[r²SCAN+rVV10] Ru(0001) with 1 ML of H in fcc sites, surface Ru atom (bonded to 3 H and 9 Ru, and to N of the adsorbate; 0.1 Å above the adsorbate-free surface's top heavy atom) beside intact adsorbed BuNH2, adsorption density 0.99 nm⁻²: shortest Ru–H bond length = 1.88 Å, maximum Ru–H bond length = 1.99 Å, minimum Ru–Ru bond length = 2.70 Å, longest Ru-Ru bond distance = 2.73 Å, interatomic distance of the Ru-N bond (substrate to adsorbate) = 2.41 Å